Calculated properties

With SCAN, we obtain for In2SiF6 (Fm-3m) a calculated band gap of 4.19 eV.
Calculations on hexagonal H4NF with PBEsol yield an arithmetic mean of the Voigt and Reuss shear moduli of 6.32 GPa, a VRH Young's modulus of 17.82 GPa, a c11 of 42.35 GPa, a c12 of 29.92 GPa and a c13 of 27.32 GPa.